r2SCAN predicts that silicon replacing phosphorus (Si_P) in LiMnPO5 in P-1 (1 out of 4) has an energy of substitution of 0.52 eV. HSE06 predicts that P substituting for O (next to 3 V) in CaV2O5 in P21/m (1 in 20) has an energy of substitution of 6.89 eV. TM gives iron replacing rhodium (Fe_Rh) in V7Rh in Im-3m (1 out of 4) (remark: doubtful: it includes the strain energy of another functional's geometry) an energy of substitution of 0.70 eV. HSE06 predicts that bismuth replacing tellurium (Bi_Te) in Ag2HgGeS3Te in Cm (1 out of 4) has an energy of substitution of 1.18 eV.